indium gallium zinc oxide in R3m, As-on-O substitution, 1 × 10²⁰ cm⁻³ defects of charge -1 on oxygen sites surrounded by 1 Ga and 3 Zn, ordered structural model, phonon scattering by carriers ignored, mean over crystal directions by r2SCAN + T-matrix and Boltzmann transport (remark: this method missed its lab check on dopants that give free carriers; the defect's scattering is probably a little low; the change in the bonds probably reaches beyond the atoms calculated; the real, disordered material conducts heat much less well) → lattice thermal conductivity at 300 K with defect scattering from force-constant changes only 18.6 W/m-K
Sc substituting for one Al atom at a depth of 2.9 Å in Al-terminated NiAl(100) by RPBE on rescaled rev-vdW-DF2 geometries (remark: the same calculation in rev-vdW-DF2 missed its lab check on pure metals; the clean slab may be magnetic) → E_f(Sc_Al) with respect to solid Sc and Al 0.36 eV
pristine Cu(111) slab, band of the antisymmetric Cu-O stretch of O bonded to three Cu (2 modes per cell) at the reacting site after the step MoO2Cl2 → MoOCl2* + O*, A_cell = 0.9 nm² by PBEsol (remark: such values missed their lab check in r2SCAN+rVV10; the product may have lower forms) → harmonic band position averaged over modes with intensities as weights 431 cm-1
NH3-aided aqueous reaction of water with the SiCN model cluster Si(CH3)3-NHSiH3 that breaks the Si–N bond, 3 added explicit waters, c(etchant) = 1 mol/L, along the associative path by PBE0-D3(BJ)/SMD//B3LYP-D4 (remark: this method missed its lab check; ωB97M-V's Si-N barriers are far below those from measured etch rates) → ΔG‡(25 °C, largest rise from reactants or any earlier minimum) 114.7 kJ mol⁻¹, log10 of the per-bond transition state theory rate in s⁻¹ at 25 °C in 1 M etchant -7.3